Computed values

With SevenNet-l3i5 (machine-learned potential), we obtain for Ta2GaC MAX phase (P63/mmc) ((0001)-plane biaxial strain: +1.2%) (remark: without LO-TO splitting) a maximum zone-center phonon frequency (no LO-TO splitting) of 582 cm-1.
Calculations on In3Ga3Al2Sb8 (R3m) with r2SCAN (remark: without LO-TO splitting) yield a maximum zone-center phonon frequency (no LO-TO splitting) of 320 cm-1.
With PBEsol, we obtain for tetragonal Ga4CO4 (I-4) (uniaxially strained by +1% along [110]) (remark: without LO-TO splitting) a maximum zone-center phonon frequency (no LO-TO splitting) of 754 cm-1.
Calculations on cubic cobalt gallium germanide (Co2GaGe) (Fm-3m) (biaxially strained by +4.5% in the (001) plane, cell otherwise fixed) with PBEsol (remark: without LO-TO splitting) yield a maximum zone-center phonon frequency (no LO-TO splitting) of 192 cm-1.
Calculations on CsO3Cl (R3m) with PBEsol (remark: without LO-TO splitting) yield a maximum zone-center phonon frequency (no LO-TO splitting) of 898 cm-1.
With r2SCAN, we obtain for monoclinic intermetallic Pd5Sn (C2/m) (remark: without LO-TO splitting) a maximum zone-center phonon frequency (no LO-TO splitting) of 206 cm-1.
Calculations on cubic intermetallic BaSrAgBi (F-43m) ((111)-plane biaxial strain: +3%) with PBEsol (remark: without LO-TO splitting) yield a maximum zone-center phonon frequency (no LO-TO splitting) of 102 cm-1.
With SevenNet-l3i5 (machine-learned potential), we obtain for orthorhombic intermetallic Ni5Sn (Cmmm) (remark: without LO-TO splitting) a maximum zone-center phonon frequency (no LO-TO splitting) of 255 cm-1.
Calculations on YScIn2N4 (I4/mmm) (at 16 GPa) with HSE06 (remark: without LO-TO splitting) yield a maximum zone-center phonon frequency (no LO-TO splitting) of 567 cm-1.
Calculations on cubic intermetallic MoNiAl2 (Fm-3m) (biaxially strained by +3% in the (001) plane, cell otherwise fixed) with PBEsol (remark: without LO-TO splitting) yield a maximum zone-center phonon frequency (no LO-TO splitting) of 297 cm-1.
With PET-OMAD-S (machine-learned potential), we obtain for BaAg2SiS3Se (P1) (remark: without LO-TO splitting) a maximum zone-center phonon frequency (no LO-TO splitting) of 501 cm-1.
Calculations on tetragonal intermetallic La4AuGa (P4/mmm) with MACE-MPA-0 (machine-learned potential) (remark: without LO-TO splitting) yield a maximum zone-center phonon frequency (no LO-TO splitting) of 117 cm-1.